beta-Si3N4 (P63/m), Hf on Si's site next to O on N's site, charge -3, C1 but nearly Cs symmetry, atom: the defect's O, with 1 Si and 1 Hf as neighbours | r2SCAN | bond angle θ(Si-O-Hf): 129 deg